G₀W₀@r2SCAN gives Ba₂Ag₂Te₃ (R-3m) an offset of the lowest direct bandgap above the fundamental bandgap in one-shot GW before excitonic corrections of 0.02 eV. G₀W₀@r2SCAN predicts that KB₅C (Pnma) has an offset of the lowest direct bandgap above the fundamental bandgap in one-shot GW before excitonic corrections of 0.00 eV. G₀W₀@r2SCAN gives β-MgMoO4 (C2/m) an offset of the lowest direct bandgap above the fundamental bandgap in one-shot GW before excitonic corrections of 0.05 eV. G₀W₀@r2SCAN predicts that Li₂GaAlO₄ (Pc) has an offset of the lowest direct bandgap above the fundamental bandgap in one-shot GW before excitonic corrections of 0.00 eV.